Calculated properties

Formula  Symmetry  System  experiment  Method  Remark  Result
AlPGeS  P3m1  -  -  HSE06+D3  -  calculated smallest valence-to-conduction band gap at the same k-point 2.729 eV; VRH shear modulus G 19.71 GPa; E_Hill 49.12 GPa; second-order elastic constant C11 136.6 GPa; second-order elastic constant C12 29.67 GPa; second-order elastic constant C13 7.78 GPa
SiC  P3m1  [11-20], [0001] shear strain component = +0.75%  unstrained SiC (3C, F-43m): smallest direct gap = 6.0 eV (298 K)  HSE  -  calculated smallest valence-to-conduction band gap at the same k-point 3.877 eV; optical transition energy (median) 8.888 eV; ΔE vs. the undeformed cell 0.312 meV atom⁻¹; tangential stress 1.302 GPa
Mo2IrO6  P-3m1  -  -  GGA-PBEsol  not the ground state  net spin moment 0.41 Bohr magnetons per atom
TaTi  P4/nmm  -3% biaxial strain in the (100) plane  -  SCAN  -  DOS near E_F (about ±0.2 eV) 1.707 states/eV per atom; average Fermi velocity 3.448 10⁵ m/s; ΔE vs. the undeformed cell 17.20 meV atom⁻¹; ⟨σ_∥⟩ (tension positive) -4.609 GPa
RbReF6  R-3m  -  -  r²SCAN  doubtful: the average over energy may be far from the value at the Fermi level itself, and can even change the other way  DOS near E_F (about ±0.2 eV) 0.755 states/eV per atom
C10H5ClO3  P-1  under an applied pressure of 2 GPa  -  r2SCAN+D3(BJ)  doubtful  hole eff. mass (directional harmonic avg.) 7.449 m_e
SrMnHgGa2  P4/mmm  -  -  SevenNet-0 (machine-learned potential)  -  bulk modulus B 45 GPa
HfTi3SiC2  Cmcm  -  -  LDA  -  DOS near E_F (about ±0.4 eV) 0.492 states/eV per atom
ordered Hf0.5Zr0.25Ti0.25Se2  P2  -1.6% (100) biaxial strain  -  r2SCAN+D3(BJ)  -  maximum first-shell Ti–neighbour separation r_max 2.582 angstrom; ε_⊥ (normal to the (100) plane) 0.753 %
MnCoNbSi2  I-4m2  -  -  GGA-PBEsol  not the ground state  crystal density 6.765 g/cc; ⟨d_NN⟩ 2.362 angstrom; unit cell dimension a 3.572 angstrom; lattice parameter c 10.12 angstrom; mean bond length between the Nb site and its 16 nearest neighbours 2.935 angstrom
CaEuMg4Cu4  P-1  -  -  HSE  -  cell volume per atom 22.5 Å³/atom
Rb2CoF4  I4/mmm  -  -  HSE  -  maximum local spin moment 2.776 μ_B
NbMo5Ir2  P-4m2  -  -  SevenNet-l3i5 (machine-learned potential)  -  lowest zone-center optical phonon frequency (negative if imaginary) 75.52 cm⁻¹
CdAl4As2P2S  Pm  +0.75% biaxial strain in the (001) plane  -  GGA-PBEsol  -  ΔE vs. the undeformed cell 1.117 meV atom⁻¹; ⟨σ_∥⟩ (tension positive) 1.137 GPa
rock-salt KBr  -  [111] axis strained uniaxially by +1.5%  unstrained KBr (Fm-3m): density = 2.747 g/cm³ (initial density of shock-wave samples); unstrained KBr (NaCl type, Fm-3m): a = 6.6 Å (298 K)  GGA-PBEsol  -  unit cell dimension a 6.566 angstrom; crystal density 2.793 g/cc; ⟨d_NN⟩ 3.283 angstrom; minimum distance from Br to its nearest neighbors 3.283 angstrom; maximum first-shell Br–neighbour separation r_max 3.283 angstrom; mean ε_trans -0.523 %
NbCo2Pt  P4/mmm  -  -  r2SCAN-L  -  E_f -0.32 eV per atom
Ag2Bi2ZrO4Se2  I4/mmm  -1.5% (001) biaxial strain  -  r²SCAN  -  cell volume per atom 16.3 Å³/atom
C4H6O2  P21/c  under an applied pressure of 1.5 GPa  -  GW (G0W0@PBE)  -  calculated smallest valence-to-conduction band gap at the same k-point 8.431 eV
Cu2ZnCdGa2S6  P1  -  -  r2SCAN+D3(BJ)  -  electron effective mass 0.17 m_e
SnC2N2Se2  P-1  under an applied pressure of 2 GPa  -  vdW-DF  -  calculated smallest valence-to-conduction band gap at the same k-point 2.235 eV
Ti5TaFe6  Immm  -  -  GGA-PBEsol  -  DOS near E_F (about ±0.4 eV) 0.766 states/eV per atom; spin polarization around the Fermi energy 8.51 %; maximum local spin moment 0.103 μ_B
PbSiGe2  Pmm2  fixed SnSiGe2 cell  -  SCAN  -  calculated bandgap 0.00 eV
Ti3N4  Pnma  -  -  GGA-PBEsol  -  E_f -1.49 eV per atom
NaBa2Fe2N3  C2/c  -  -  r²SCAN  -  electron effective mass 1.60 m_e